[RPBE] molybdenum atom replacing aluminum at the Σ3 [1-10](112) symmetric tilt grain boundary in RuAl of CsCl type, one solute atom per 0.87 nm² (remark: not checked against measurements): segregation energy from a substitutional site in bulk RuAl (negative if bound) (most stable site) = -0.47 eV
[r2SCAN meta-GGA] Si substituting for Ru at the RuAl(110)/N-terminated TiN(111) coincidence interface, one solute atom per 1.64 nm², matched at 13:21 surface cells, rotated by 11.3°, TiN strained by 1.7% and -1.2% (remark: not checked against measurements; an idealized interface, with no sites tried inside the TiN): segregation energy from a substitutional site in bulk RuAl (negative if bound) (most stable site) = -1.36 eV